RuRhAl (I4mm), on the lattice of RuCuAl by DFT (PBE) → electronic DOS in a window of about ±0.2 eV centered on the Fermi energy 1.413 states/eV per atom, Fermi velocity averaged over the Fermi surface 2.180 10⁵ m/s
orthorhombic VSnS4 (Cmmm) by SCAN → electronic DOS in a window of about ±0.2 eV centered on the Fermi energy 0.273 states/eV per atom, spin polarization near EF 69.71 %, highest spin moment of any atom 1.339 μB
CaCu5-type YNi5 by DFT (PBE) → electronic DOS in a window of about ±0.2 eV centered on the Fermi energy 1.032 states/eV per atom, spin polarization near EF -20.37 %, highest spin moment of any atom 0.319 μB
orthorhombic PtSi (Pnma), +3% uniaxial strain along [100] by DFT (PBE) → electronic DOS in a window of about ±0.2 eV centered on the Fermi energy 0.268 states/eV per atom, E_strain 7.141 meV per atom, uniaxial stress σ (positive in tension) 4.750 GPa
trigonal Fe2N3 (P-3m1) by DFT (PBE) → electronic DOS in a window of about ±0.2 eV centered on the Fermi energy 0.406 states/eV per atom, spin polarization near EF 37.95 %, highest spin moment of any atom 2.138 μB
tetragonal AlSnTe2 (P4/mmm) by DFT (PBEsol) → electronic DOS in a window of about ±0.2 eV centered on the Fermi energy 0.420 states/eV per atom, Fermi velocity averaged over the Fermi surface 6.016 10⁵ m/s
tetragonal TlNiSb2 (P-4m2), constrained to the TlAlSb2 lattice by revPBE → electronic DOS in a window of about ±0.2 eV centered on the Fermi energy 0.488 states/eV per atom, Fermi velocity averaged over the Fermi surface 4.156 10⁵ m/s
cubic ScPb2BiS6 (Fm-3m) by optB86b-vdW → electronic DOS in a window of about ±0.2 eV centered on the Fermi energy 0.623 states/eV per atom
δ-NbN by TPSS (remark: doubtful: the pseudopotential, basis or grid may have caused an error) → electronic DOS in a window of about ±0.2 eV centered on the Fermi energy 0.512 states/eV per atom
rhombohedral TaMo3N4 (R-3m), pressure: 3 GPa by DFT (PBE) → electronic DOS in a window of about ±0.2 eV centered on the Fermi energy 0.656 states/eV per atom
rhombohedral Ta3Al2C3Si2 (R3m), -0.75% equibiaxial strain in (10-10) by DFT-LDA → electronic DOS in a window of about ±0.2 eV centered on the Fermi energy 0.228 states/eV per atom
hexagonal AlSb (P-6m2), constrained to the InSb lattice by rSCAN → electronic DOS in a window of about ±0.2 eV centered on the Fermi energy 0.525 states/eV per atom
TiPdSi2 (Pmn21), -4.5% biaxial strain in the (001) plane by DFT (PBE) → electronic DOS in a window of about ±0.2 eV centered on the Fermi energy 0.447 states/eV per atom, E_strain 50.05 meV per atom, average in-plane normal stress (+ tensile, − compressive) -12.28 GPa
hexagonal MoReS4 (P-6m2), pressure: 0.5 GPa by optB88-vdW → electronic DOS in a window of about ±0.2 eV centered on the Fermi energy 0.648 states/eV per atom
half-Heusler DyPtBi, -2.25% equibiaxial strain in (001) by DFT (PBE) (remark: doubtful: the cells may be in different spin or electronic states, so their differences needn't come from the stated change) → electronic DOS in a window of about ±0.2 eV centered on the Fermi energy 2.080 states/eV per atom, Fermi velocity averaged over the Fermi surface 0.761 10⁵ m/s, spin polarization near EF -89.04 %, highest spin moment of any atom 4.649 μB, E_strain -22.90 meV per atom
cubic Lu6AuIn (Pm-3) by AM05 → electronic DOS in a window of about ±0.2 eV centered on the Fermi energy 1.190 states/eV per atom
Hf2TiSe6, isolated sheet, uniaxial strain εxx = +2%, x ∥ shortest lattice vector by DFT (PBEsol) → electronic DOS in a window of about ±0.2 eV centered on the Fermi energy 0.193 states/eV per atom, E_strain 2.512 meV per atom, uniaxial stress (tension positive) 1.190 N/m
tetragonal Sr2CrVO6 (P4/mmm) by PBEsol+U (remark: not the ground state) → electronic DOS in a window of about ±0.2 eV centered on the Fermi energy 0.181 states/eV per atom, spin polarization near EF 100 %, highest spin moment of any atom 2.498 μB
trigonal TiMoS2Se2 (P3m1), +4.5% (0001) biaxial strain, out-of-plane dimension fixed by rVV10 (remark: doubtful) → electronic DOS in a window of about ±0.2 eV centered on the Fermi energy 0.257 states/eV per atom
tetragonal GaSb (P4/nmm), constrained to the AlSb lattice by DFT-LDA (remark: doubtful) → electronic DOS in a window of about ±0.2 eV centered on the Fermi energy 0.468 states/eV per atom, Fermi velocity averaged over the Fermi surface 8.443 10⁵ m/s
cubic Ti3LaB (Pm-3m) by DFT-LDA (remark: doubtful) → electronic DOS in a window of about ±0.2 eV centered on the Fermi energy 1.426 states/eV per atom
TaWN2 (Pmm2) by DFT (PBE) → electronic DOS in a window of about ±0.2 eV centered on the Fermi energy 0.387 states/eV per atom, Fermi velocity averaged over the Fermi surface 5.124 10⁵ m/s
rhombohedral CuSnF6 (R-3), +1% strain applied along the [0001] axis by DFT (PBEsol) → electronic DOS in a window of about ±0.2 eV centered on the Fermi energy 0.512 states/eV per atom, spin polarization near EF -100 %, highest spin moment of any atom 0.768 μB, E_strain 0.338 meV per atom, uniaxial stress σ (positive in tension) 0.505 GPa
monoclinic PtAgCu2 (P2), constrained to the NiAgCu2 lattice by DFT (PBE) → electronic DOS in a window of about ±0.2 eV centered on the Fermi energy 0.346 states/eV per atom
tetragonal BaMgAs (I4/mmm) by SCAN → electronic DOS in a window of about ±0.2 eV centered on the Fermi energy 0.537 states/eV per atom
trigonal TaWS2Se2 (P3m1), +1.5% equibiaxial strain in (0001) by DFT (r2SCAN) → electronic DOS in a window of about ±0.2 eV centered on the Fermi energy 0.412 states/eV per atom
hexagonal MoNbS4 (P-6m2), +2.4% (0001) biaxial strain, out-of-plane dimension fixed by RPBE → electronic DOS in a window of about ±0.2 eV centered on the Fermi energy 0.459 states/eV per atom
Fe3CoNi2 (Pmmm) by DFT (r2SCAN) → electronic DOS in a window of about ±0.2 eV centered on the Fermi energy 0.787 states/eV per atom, spin polarization near EF -64.66 %, highest spin moment of any atom 2.952 μB
ZrNi2 (Fd-3m) by DFT (PBE) → electronic DOS in a window of about ±0.2 eV centered on the Fermi energy 1.026 states/eV per atom
monoclinic MnMoS3 (P21/m), constrained to the TiMoS3 lattice by DFT (PBEsol) → electronic DOS in a window of about ±0.2 eV centered on the Fermi energy 0.527 states/eV per atom, spin polarization near EF -12.42 %, highest spin moment of any atom 2.500 μB
tetragonal TiNi2AuZn2 (P4mm), -0.8% equibiaxial strain in (100) by DFT (PBE) → electronic DOS in a window of about ±0.2 eV centered on the Fermi energy 0.740 states/eV per atom, average in-plane normal stress (+ tensile, − compressive) -0.579 GPa
orthorhombic Fe2CoNiB2 (Fmm2), +1.5% equibiaxial strain in (001) by RPBE → electronic DOS in a window of about ±0.2 eV centered on the Fermi energy 0.947 states/eV per atom, spin polarization near EF -35.93 %, highest spin moment of any atom 1.741 μB